Q: What does r²SCAN+rVV10 give for a surface Ru atom (bonded to 6 Al and 4 Ru, and to Br of the adsorbate; 0.1 Å above the adsorbate-free surface's top heavy atom) beside intact adsorbed HBr on bare RuAl(110) surface (areal coverage of 1.00 per square nanometer) (remark: at best metastable, as a reacted form is lower)?
A: The smallest bonded Ru–Al distance is 2.58 angstrom, the max. Ru-Al bond distance is 2.64 angstrom, the length of the shortest ruthenium–ruthenium bond is 3.01 angstrom, the longest Ru-Ru bond distance is 3.04 angstrom and the substrate–adsorbate bond distance d(Ru–Br) is 2.63 angstrom.